Simulation summary

compound  symmetry  method  result
CaLaCuFeO6  Pc  r2SCAN+U  nearest neighbours (Fe–O) 1.90 Å; nearest neighbours (Cu–O) 1.93 Å; nearest neighbours (Ca–O) 2.38 Å; nearest neighbours (La–O) 2.42 Å
TaFeZn  R-3m  DFT (r2SCAN)  volume 14 Å³ per atom
Ba3Lu2OsO9  P-3m1  DFT (r2SCAN)  sizes of spin moments (with spin-orbit coupling, Os) 0.84 μB; net spin moment (with spin-orbit coupling) 1.91 μB per formula unit
KBaNpO4  I4mm  DFT (r2SCAN)  electron mass (in the ab plane) 2.4 m_e